At the LC-ωPBE-D3(BJ)/SMD//B3LYP-D4 with no outer waters level, the aqueous conversion of [MoO(C6H4O2)(C6H5O2)2] (distorted octahedral, singlet, ligand bound by 4 phenolic O and 1 phenolic OH, protonated at coordinated phenolic O and phenolic O) to [MoO2(C6H5O2)2(C6H6O2)] (octahedral, singlet, ligand bound by 2 phenolic O and 2 phenolic OH, protonated at coordinated phenolic O ×2 and phenolic O ×2) (balanced by liquid water; ligand, in any protonation state: catecholate) (remark: not checked against measurements) shows a ΔG°(25 °C) of 5.9 kJ/mol.
According to ωB97M-V/SMD//B3LYP-D4 with no outer waters, the aqueous conversion of [WF2(OH)3(H2O)]⁻ (octahedral, triplet) to [WF2(OH)3]⁻ (trigonal bipyramidal, triplet) (balanced by liquid water) (remark: not checked against measurements) has a ΔG°(25 °C) of 0.5 kJ/mol.
At the r2SCAN-D4/SMD//B3LYP-D4 with no outer waters level, the aqueous conversion of [TiCl5(H2O)]²⁻ (octahedral, doublet) to [TiCl5]²⁻ (trigonal bipyramidal, doublet) (balanced by liquid water) (remark: not checked against measurements) shows a ΔG°(25 °C) of 8.0 kJ/mol.
According to ωB97M-V/SMD//B3LYP-D4 with no outer waters, the aqueous conversion of [Zn(C6H18N4)(H2O)2]²⁺ (distorted octahedral, singlet, ligand bound by 4 amine N) to [Zn(C6H18N4)]²⁺ (tetrahedral, singlet, ligand bound by 4 amine N) (balanced by liquid water; ligand, in any protonation state: triethylenetetramine) (remark: not checked against measurements) has a ΔG°(25 °C) of 1.6 kJ/mol.
According to LC-ωPBE-D3(BJ)/SMD//B3LYP-D4 with no outer waters, the aqueous conversion of [Ru(C2H3O2)(OH)3(H2O)2] (octahedral, triplet, ligand bound by 1 carboxyl O) to [Ru(C2H3O2)(OH)3(H2O)2] (octahedral, singlet, ligand bound by 1 carboxyl O) (ligand, in any protonation state: acetate) (remark: not checked against measurements) has a ΔG°(25 °C) of 27.2 kJ/mol.
At the PBE0-D3(BJ)/SMD//B3LYP-D4 with no outer waters level, the aqueous conversion of [WF3(OH)2(H2O)]⁻ (octahedral, triplet) to [WOF3(H2O)2]⁻ (octahedral, singlet) (balanced by liquid water) (remark: not checked against measurements; a species may have a lower form) shows a ΔG°(25 °C) of 63.8 kJ/mol.
At the PBE0-D3(BJ)/SMD//B3LYP-D4 with no outer waters level, the aqueous conversion of [Fe(C10H12N2O8)]²⁻ (distorted octahedral, quintet, ligand bound by 2 amine N and 4 carboxyl O) to [Fe(C10H12N2O8)(H2O)]²⁻ (octahedral, quintet, ligand bound by 2 amine N and 3 carboxyl O) (balanced by liquid water; ligand, in any protonation state: ethylenediaminetetraacetate) (remark: not checked against measurements) shows a ΔG°(25 °C) of 18.3 kJ/mol.
According to LC-ωPBE-D3(BJ)/SMD//B3LYP-D4 with no outer waters, the aqueous conversion of [Zr(C2H3O2)(OH)2(H2O)5]⁺ (dodecahedral, singlet, ligand bound by 1 carboxyl O) to [Zr(C2H3O2)(OH)2(H2O)4]⁺ (dodecahedral, singlet, ligand bound by 2 carboxyl O) (balanced by liquid water; ligand, in any protonation state: acetate) (remark: not checked against measurements) has a ΔG°(25 °C) of -18.8 kJ/mol.
According to r2SCAN-D4/SMD//B3LYP-D4 with no outer waters, the aqueous conversion of [Fe(C4H5NO4)(H2O)3]⁺ (distorted octahedral, sextet, ligand bound by 1 amine N and 2 carboxyl O) to [Fe(C4H6NO4)(OH)(H2O)2]⁺ (octahedral, sextet, ligand bound by 1 amine N and 2 carboxyl O, protonated at carboxyl O) (balanced by liquid water; ligand, in any protonation state: iminodiacetate) (remark: not checked against measurements) has a ΔG°(25 °C) of 20.6 kJ/mol.
According to LC-ωPBE-D3(BJ)/SMD//B3LYP-D4 with no outer waters, the aqueous conversion of [Sn(C2H7NO)(OH)(H2O)]⁺ (distorted seesaw, singlet, ligand bound by 1 alcohol OH and 1 amine N, protonated at coordinated alcohol O) to [Sn(C2H6NO)(H2O)2]⁺ (seesaw, singlet, ligand bound by 1 alcohol O and 1 amine N) (balanced by liquid water; ligand, in any protonation state: ethanolamine) (remark: not checked against measurements) has a ΔG°(25 °C) of 4.1 kJ/mol.
According to r2SCAN-D4/SMD//B3LYP-D4 with no outer waters, the aqueous conversion of [Y(C3H3O4)(H2O)7]²⁺ (square antiprismatic, singlet, ligand bound by 1 carboxyl O, protonated at carboxyl O) to [Y(C3H3O4)(H2O)8]²⁺ (tricapped trigonal prismatic, singlet, ligand bound by 1 carboxyl O, protonated at carboxyl O) (balanced by liquid water; ligand, in any protonation state: malonate) (remark: not checked against measurements) has a ΔG°(25 °C) of 18.6 kJ/mol.
According to ωB97M-V/SMD//B3LYP-D4 with no outer waters, the aqueous conversion of [Ru(C4H3O6)(OH)(H2O)2] (octahedral, triplet, ligand bound by 1 alcohol O and 2 carboxyl O, protonated at alcohol O) to [Ru(C4H4O6)(OH)2(H2O)2] (octahedral, singlet, ligand bound by 1 alcohol O and 1 carboxyl O, protonated at alcohol O and carboxyl O) (balanced by liquid water; ligand, in any protonation state: L-tartrate) (remark: not checked against measurements) has a ΔG°(25 °C) of 16.2 kJ/mol.
At the ωB97M-V/SMD//B3LYP-D4 with no outer waters level, the aqueous conversion of [Sr(C4H4O6)(OH)(H2O)5]⁻ (distorted pentagonal bipyramidal, singlet, ligand bound by 1 carboxyl O, protonated at alcohol O ×2) to [Sr(C4H4O6)(OH)(H2O)4]⁻ (capped octahedral, singlet, ligand bound by 2 carboxyl O, protonated at alcohol O ×2) (balanced by liquid water; ligand, in any protonation state: L-tartrate) (remark: not checked against measurements) shows a ΔG°(25 °C) of 3.7 kJ/mol.
At the ωB97M-V/SMD//B3LYP-D4 with 12 explicit outer waters and a learned potential's vibrations level, the aqueous conversion of [Cd(C3H3O4)(H2O)5]⁺ (octahedral, singlet, ligand bound by 1 carboxyl O, protonated at carboxyl O) to [Cd(C3H3O4)(H2O)6]⁺ (pentagonal bipyramidal, singlet, ligand bound by 1 carboxyl O, protonated at carboxyl O) (balanced by liquid water; ligand, in any protonation state: malonate) (remark: not checked against measurements; unsure by about 10 kJ/mol) shows a ΔG°(25 °C) of 5.0 kJ/mol.
According to r2SCAN-D4/SMD//B3LYP-D4 with no outer waters, the aqueous conversion of [TiCl4(OH)(H2O)]²⁻ (octahedral, doublet) to [TiCl4(OH)]²⁻ (trigonal bipyramidal, doublet) (balanced by liquid water) (remark: not checked against measurements) has a ΔG°(25 °C) of 2.3 kJ/mol.
At the r2SCAN-D4/SMD//B3LYP-D4 with no outer waters level, the aqueous conversion of [VO2(C2H5NO2)2(H2O)]⁺ (trigonal bipyramidal, singlet, ligand bound by 2 carboxyl O, protonated at amine N ×2) to [VO2(C2H5NO2)2]⁺ (tetrahedral, singlet, ligand bound by 2 carboxyl O, protonated at amine N ×2) (balanced by liquid water; ligand, in any protonation state: glycinate) (remark: not checked against measurements) shows a ΔG°(25 °C) of -1.4 kJ/mol.
According to PBE0-D3(BJ)/SMD//B3LYP-D4 with no outer waters, the aqueous conversion of [As(C4H2O6)(OH)3]²⁻ (octahedral, singlet, ligand bound by 2 alcohol O and 1 carboxyl O) to [As(C4H3O6)(OH)4]²⁻ (octahedral, singlet, ligand bound by 1 alcohol O and 1 carboxyl O, protonated at alcohol O) (balanced by liquid water; ligand, in any protonation state: L-tartrate) (remark: not checked against measurements) has a ΔG°(25 °C) of 2.3 kJ/mol.
According to r2SCAN-D4/SMD//B3LYP-D4 with no outer waters, the aqueous conversion of [Ti(C10H14N2O8)(H2O)2]²⁺ (dodecahedral, singlet, ligand bound by 2 amine N and 4 carboxyl O, protonated at carboxyl O ×2) to [TiO(C10H16N2O8)]²⁺ (capped trigonal prismatic, singlet, ligand bound by 2 amine N and 4 carboxyl O, protonated at carboxyl O ×4) (balanced by liquid water; ligand, in any protonation state: ethylenediaminetetraacetate) (remark: not checked against measurements) has a ΔG°(25 °C) of 27.9 kJ/mol.
At the LC-ωPBE-D3(BJ)/SMD//B3LYP-D4 with no outer waters level, the aqueous conversion of [Bi(NO3)(OH)(H2O)5]⁺ (distorted pentagonal bipyramidal, singlet, ligand bound by 1 O) to [Bi(NO3)(OH)(H2O)4]⁺ (pentagonal pyramidal, singlet, ligand bound by 1 O) (balanced by liquid water; ligand, in any protonation state: nitrate) (remark: not checked against measurements) shows a ΔG°(25 °C) of -16.6 kJ/mol.
At the ωB97M-V/SMD//B3LYP-D4 with 12 explicit outer waters and a learned potential's vibrations level, the aqueous conversion of [Zr(C5HF6O2)(OH)3(H2O)] (octahedral, singlet, ligand bound by 2 carbonyl O) to [Zr(C5HF6O2)(OH)3(H2O)2] (capped trigonal prismatic, singlet, ligand bound by 2 carbonyl O) (balanced by liquid water; ligand, in any protonation state: hexafluoroacetylacetonate) (remark: not checked against measurements; unsure by about 10 kJ/mol) shows a ΔG°(25 °C) of 6.0 kJ/mol.
According to ωB97M-V/SMD//B3LYP-D4 with no outer waters, the aqueous conversion of [WO2(C6H5O3)(OH)2]⁻ (distorted octahedral, singlet, ligand bound by 1 carbonyl O and 1 phenolic O) to [WO3(C6H5O3)]⁻ (trigonal bipyramidal, singlet, ligand bound by 1 carbonyl O and 1 phenolic O) (balanced by liquid water; ligand, in any protonation state: maltolate) (remark: not checked against measurements) has a ΔG°(25 °C) of 6.3 kJ/mol.
At the r2SCAN-D4/SMD//B3LYP-D4 with no outer waters level, the aqueous conversion of [Cu(C6H8N3O2)(H2O)4]⁺ (octahedral, doublet, ligand bound by 1 amine N and 1 ring N, protonated at ring N) to [Cu(C6H8N3O2)(H2O)3]⁺ (square pyramidal, doublet, ligand bound by 1 amine N and 1 ring N, protonated at ring N) (balanced by liquid water; ligand, in any protonation state: L-histidinate) (remark: not checked against measurements) shows a ΔG°(25 °C) of 4.2 kJ/mol.
According to LC-ωPBE-D3(BJ)/SMD//B3LYP-D4 with no outer waters, the aqueous conversion of [TeO2(C2H4NO2)2(OH)]⁻ (distorted octahedral, singlet, ligand bound by 2 amine N and 1 carboxyl O) to [TeO(C2H4NO2)2(OH)3]⁻ (octahedral, singlet, ligand bound by 2 amine N) (balanced by liquid water; ligand, in any protonation state: glycinate) (remark: not checked against measurements) has a ΔG°(25 °C) of 5.7 kJ/mol.
According to ωB97M-V/SMD//B3LYP-D4 with no outer waters, the aqueous conversion of [Ba(C3H2O4)(OH)(H2O)5]⁻ (distorted capped trigonal prismatic, singlet, ligand bound by 1 carboxyl O) to [Ba(C3H2O4)(OH)(H2O)4]⁻ (capped octahedral, singlet, ligand bound by 2 carboxyl O) (balanced by liquid water; ligand, in any protonation state: malonate) (remark: not checked against measurements) has a ΔG°(25 °C) of -2.1 kJ/mol.